{"formula": "rhombohedral BaHf(BO3)2 (01-18) surface", "sg": "No. 167", "xc": "r2SCAN", "surface energy [J/m2]": 0.81}
{"formula": "BiO2", "sg": "C2/c", "case": "(110) surface", "xc": "r2SCAN+rVV10", "remark": "may be polar", "surface energy [J/m2]": 1.28}